DFT results

DFT-r2SCAN gives MgZr3NiIr2Al2 in Amm2, no. 38 a colour CIELAB (L*) of 80, a colour CIELAB (a*) of -1, a colour CIELAB (b*) of 5 and a colour CIELAB (C*) of 5.
r2SCAN+rVV10 predicts that PdTe5 in P2/m, no. 10 has a colour CIELAB (L*) of 89, a colour CIELAB (a*) of 1, a colour CIELAB (b*) of 1 and a colour CIELAB (C*) of 2.
DFT-r2SCAN gives CeNiZn in P-62m, no. 189 a colour CIELAB (L*) of 79, a colour CIELAB (a*) of 3, a colour CIELAB (b*) of -1 and a colour CIELAB (C*) of 3.
DFT-r2SCAN predicts that BaCuSn3 in I4mm, no. 107 has a colour CIELAB (L*) of 81, a colour CIELAB (a*) of 1, a colour CIELAB (b*) of 1 and a colour CIELAB (C*) of 2.
DFT-r2SCAN gives Ni2InSi in P6_3/mmc, no. 194 a colour CIELAB (L*) of 78, a colour CIELAB (a*) of 2, a colour CIELAB (b*) of 16 and a colour CIELAB (C*) of 16.
DFT-r2SCAN predicts that TiTaZn in Cmme has a colour CIELAB (L*) of 77, a colour CIELAB (a*) of 0.00, a colour CIELAB (b*) of 1 and a colour CIELAB (C*) of 1.
DFT-r2SCAN predicts that V6AuAs in Pm-3 has a colour CIELAB (L*) of 82, a colour CIELAB (a*) of -1, a colour CIELAB (b*) of 2 and a colour CIELAB (C*) of 2.
DFT-r2SCAN gives La3Au2O in C2/c a colour CIELAB (L*) of 75, a colour CIELAB (a*) of 1, a colour CIELAB (b*) of 17 and a colour CIELAB (C*) of 17.
DFT-r2SCAN gives Mg4Ag in I4/mmm, no. 139 a colour CIELAB (L*) of 95, a colour CIELAB (a*) of 0.00, a colour CIELAB (b*) of -1 and a colour CIELAB (C*) of 1.
r2SCAN+rVV10 gives Sr2SnBi4 in I4/mmm a colour CIELAB (L*) of 90, a colour CIELAB (a*) of -2, a colour CIELAB (b*) of 8 and a colour CIELAB (C*) of 8.
DFT-r2SCAN gives CaAu10Sn in Pmmm, no. 47 a colour CIELAB (L*) of 80, a colour CIELAB (a*) of 3, a colour CIELAB (b*) of 6 and a colour CIELAB (C*) of 7.
DFT-r2SCAN gives ScMgCo4B4 in P4/mmm, no. 123 a colour CIELAB (L*) of 77, a colour CIELAB (a*) of 0.00, a colour CIELAB (b*) of 4 and a colour CIELAB (C*) of 4.
DFT-r2SCAN predicts that Ta2Nb3Au in P4/mmm has a colour CIELAB (L*) of 79, a colour CIELAB (a*) of 2, a colour CIELAB (b*) of 2 and a colour CIELAB (C*) of 3.
DFT-r2SCAN predicts that La2Zn17 in R-3m, no. 166 has a colour CIELAB (L*) of 86, a colour CIELAB (a*) of -2, a colour CIELAB (b*) of -2 and a colour CIELAB (C*) of 3.
DFT-r2SCAN gives AgMo6Se8 Chevrel phase a colour CIELAB (L*) of 71, a colour CIELAB (a*) of 0.00, a colour CIELAB (b*) of 3 and a colour CIELAB (C*) of 3.
DFT-r2SCAN predicts that Ni2Nb9S6 in P-62m, no. 189 has a colour CIELAB (L*) of 76, a colour CIELAB (a*) of -1, a colour CIELAB (b*) of 4 and a colour CIELAB (C*) of 4.
DFT-r2SCAN predicts that La3ZrN4 in Cmmm, no. 65 has a colour CIELAB (L*) of 53, a colour CIELAB (a*) of -4, a colour CIELAB (b*) of -4 and a colour CIELAB (C*) of 6.
DFT-r2SCAN predicts that PrCo2P2 in I4/mmm has a colour CIELAB (L*) of 70, a colour CIELAB (a*) of -1, a colour CIELAB (b*) of 5 and a colour CIELAB (C*) of 5.
DFT-r2SCAN predicts that YSc2Pt in Immm, no. 71 has a colour CIELAB (L*) of 78, a colour CIELAB (a*) of 0.00, a colour CIELAB (b*) of 5 and a colour CIELAB (C*) of 5.
DFT-r2SCAN predicts that CeYBiO2 in I4mm, no. 107 has a colour CIELAB (L*) of 55, a colour CIELAB (a*) of 7, a colour CIELAB (b*) of -1 and a colour CIELAB (C*) of 7.
r2SCAN+rVV10 predicts that K2Tl2Te2Se in C2/m, no. 12 has a colour CIELAB (L*) of 67, a colour CIELAB (a*) of 12, a colour CIELAB (b*) of 17 and a colour CIELAB (C*) of 21.
DFT-r2SCAN gives Ba2Ru4Ge3As in Amm2, no. 38 a colour CIELAB (L*) of 70, a colour CIELAB (a*) of -2, a colour CIELAB (b*) of 0.00 and a colour CIELAB (C*) of 3.
DFT-r2SCAN predicts that Rh2MnSi in P4/mmm has a colour CIELAB (L*) of 79, a colour CIELAB (a*) of 1, a colour CIELAB (b*) of 4 and a colour CIELAB (C*) of 4.
DFT-r2SCAN predicts that Ca2RhPd3As4 in P-4m2, no. 115 has a colour CIELAB (L*) of 77, a colour CIELAB (a*) of 2, a colour CIELAB (b*) of 22 and a colour CIELAB (C*) of 22.